Formula  Symmetry  System  Method  Surface energy γ [J/m2]
orthorhombic CsAu5Ga8  Cmmm  (010)-oriented surface  r2SCAN+rVV10  0.34
rhombohedral Mo3C2  R-3c  (11-23)-oriented surface  DFT-r2SCAN  2.44
tetragonal RbAgSe2  P4/mbm  (401)-oriented surface  r2SCAN+rVV10  0.37
monoclinic Sr2LaAlO5  P21/c  (11-1)-oriented surface  DFT-r2SCAN  1.08